First-principles data

According to r2SCAN+D3(BJ), MoPt7N16 in P1, #1 (short dopant–dopant distance) (remark: doubtful) has an interaction energy of the pair (negative for attraction) of -0.415 eV. According to r2SCAN+D3(BJ)-ATM+SOC, In8PCAs6 in Amm2, #38 (large pair separation) (remark: doubtful: it includes the strain energy of another functional's geometry) has an interaction energy of the pair (negative for attraction) of 0.031 eV. According to LDA, Al21Si2P10As9 in P3 (far pair) (remark: doubtful: it includes the strain energy of another functional's geometry) has an interaction energy of the pair (negative for attraction) of -0.049 eV. According to r2SCAN+D3(BJ)-ATM+SOC, Zr13Re2Te12 in P1 (close pair) (remark: doubtful: it includes the strain energy of another functional's geometry) has an interaction energy of the pair (negative for attraction) of 1.154 eV. At the PBEsol level, Ga19Sn2P15Sb6 in Cm (close pair) shows an interaction energy of the pair (negative for attraction) of 0.026 eV. According to PET-OMat-S (machine-learned potential), Hf7PdN8 in P1, #1 (middle dopant pair) (remark: doubtful: a label or description may not fit the structure that was computed) has an interaction energy of the pair (negative for attraction) of -0.374 eV. According to HSE06, RuNi3InSi7 in Amm2 (middle pair) (remark: doubtful: it includes the strain energy of another functional's geometry) has an interaction energy of the pair (negative for attraction) of -0.053 eV. According to SevenNet-0 (machine-learned potential), Mg4MnNi7 in C2221, #20 (middle dopant pair) has an interaction energy of the pair (negative for attraction) of -0.077 eV. According to r²SCAN, VIn15 in Immm, #71 (short dopant–dopant distance) (remark: doubtful: the reference from which the result counts may be unsound) has an interaction energy of the pair (negative for attraction) of -0.284 eV. According to PBEsol, PtAu5Zn2 in R-3m, #166 (large pair separation) (remark: doubtful) has an interaction energy of the pair (negative for attraction) of -0.179 eV. According to GFN1-xTB (tight binding), Ga13Si2Al5B5As25 in P1, #1 (large pair separation) (remark: doubtful: this method may have relaxed the cell to another structure than the given one) has an interaction energy of the pair (negative for attraction) of -0.220 eV. At the BEEF-vdW level, Zn2Pt19Ag15 in P1, #1 (short dopant–dopant distance) (remark: doubtful: it includes the strain energy of another functional's geometry) shows an interaction energy of the pair (negative for attraction) of -0.185 eV. According to PBEsol, Cd4Zn3SeS6 in C2, #5 (middle dopant pair) has an interaction energy of the pair (negative for attraction) of 0.005 eV. At the PBEsol level, ZnW8N9 in R3m, #160 (short dopant–dopant distance) shows an interaction energy of the pair (negative for attraction) of 0.405 eV. According to r2SCAN+rVV10, Co8Ga7Ni in Fd-3m, #227 (large pair separation) (remark: doubtful: it includes the strain energy of another functional's geometry) has an interaction energy of the pair (negative for attraction) of -0.531 eV. According to MS1, Mg7ReC12 in C2/m, #12 (short dopant–dopant distance) (remark: doubtful: it includes the strain energy of another functional's geometry) has an interaction energy of the pair (negative for attraction) of -0.994 eV. According to r2SCAN+SOC, Y7LuAsP3Te4 in C2, #5 (middle dopant pair) (remark: doubtful: it includes the strain energy of another functional's geometry) has an interaction energy of the pair (negative for attraction) of -0.010 eV. According to PET-MAD-S 1.6 (machine-learned potential), Ti2TaNbAl10Hg2 in P4mm, #99 (middle dopant pair) has an interaction energy of the pair (negative for attraction) of -0.577 eV. At the PBEsol level, Sc4InGaON5 in P1 (close pair) shows an interaction energy of the pair (negative for attraction) of 0.436 eV. According to SevenNet-0 (machine-learned potential), Pd2Au16In9 in Cm (far pair) has an interaction energy of the pair (negative for attraction) of -0.017 eV. At the vdW-DF2 level, Sn3Ge6Si14P in P1 (middle pair) (remark: doubtful: it includes the strain energy of another functional's geometry) shows an interaction energy of the pair (negative for attraction) of 0.497 eV. At the OFR2 level, Ti9Fe2Au16 in C2/m (far pair) (remark: doubtful: it includes the strain energy of another functional's geometry) shows an interaction energy of the pair (negative for attraction) of 0.268 eV. According to PBEsol+D3(BJ), Li3Tl12S2F13 in P1, #1 (short dopant–dopant distance) (remark: doubtful: it includes the strain energy of another functional's geometry) has an interaction energy of the pair (negative for attraction) of -2.672 eV. According to BEEF-vdW, ZrW6B7 in P-1 (close pair) (remark: doubtful: it includes the strain energy of another functional's geometry) has an interaction energy of the pair (negative for attraction) of 0.101 eV. According to PBEsol, Ba7ZrCa4Au4 in Cm, #8 (middle dopant pair) (remark: doubtful: the reference from which the result counts may be unsound) has an interaction energy of the pair (negative for attraction) of 0.062 eV. At the LC-ωPBE level, Cs6Na3Ir3O2Cl16 in P-1 (far pair) (remark: doubtful: it includes the strain energy of another functional's geometry) shows an interaction energy of the pair (negative for attraction) of -0.047 eV. According to r2SCAN+SOC, Ag9PdCu6 in Pm, #6 (short dopant–dopant distance) (remark: doubtful: it includes the strain energy of another functional's geometry) has an interaction energy of the pair (negative for attraction) of 0.141 eV. According to optB86b-vdW, In6SnP4As2Sb in C2, #5 (middle dopant pair) (remark: doubtful: it includes the strain energy of another functional's geometry) has an interaction energy of the pair (negative for attraction) of -0.001 eV. At the HSE06+D3(BJ) level, Ta6GeSe11 in P3, #143 (large pair separation) (remark: doubtful: it includes the strain energy of another functional's geometry) shows an interaction energy of the pair (negative for attraction) of -0.487 eV. According to r²SCAN, Hg13Bi2Se9Te6 in P1, #1 (large pair separation) (remark: doubtful) has an interaction energy of the pair (negative for attraction) of 0.144 eV. At the PBEsol level, Sc3Ir6Al2Ga19 in P1, #1 (large pair separation) (remark: doubtful: the cells may differ in a second way, such as a distortion that only some of them made, so their differences needn't come from the stated change) shows an interaction energy of the pair (negative for attraction) of -0.295 eV. According to HSE06, Ti4MoRh11 in Ama2, #40 (large pair separation) (remark: doubtful: it includes the strain energy of another functional's geometry) has an interaction energy of the pair (negative for attraction) of 0.417 eV.